Computed values

## V2BiYO8 (space group I-4m2), (1 0 0) surface, 7.2 Å thick film
r²SCAN+rVV10 results
electron affinity: 4.1 eV

## CoC4N2H4Cl2, neutral C vacancy in a sheet, 26-atom cell
HSEsol results
remark: doubtful
electron affinity: 4.1 eV